With CHGNet 0.3.0 (machine-learned potential), we obtain for Ti5Al2C3 MAX phase (+1% strain applied along the [1-100] axis) a ΔE vs. the undeformed cell of 0.510 meV atom⁻¹ and a stress along the uniaxial loading direction (positive for tension) of 1.211 GPa. Calculations on aluminium oxide (Pna2_1) (+1.2% biaxial strain parallel to (010)) with PBE yield a ΔE vs. the undeformed cell of 2.789 meV atom⁻¹ and a mean in-plane stress σ∥ (positive = tensile) of 4.219 GPa. Calculations on Nb8AsP7 (C2) (+1.5% shear deformation between [100] and [010]) with PBE yield a ΔE vs. the undeformed cell of 1.139 meV atom⁻¹ and a stress in shear of 1.472 GPa. Calculations on W2S3Te (Imm2) (-0.8% biaxial strain parallel to (010)) with PBE+D3(BJ) yield a ΔE vs. the undeformed cell of 2.083 meV atom⁻¹ and a mean in-plane stress σ∥ (positive = tensile) of -2.077 GPa.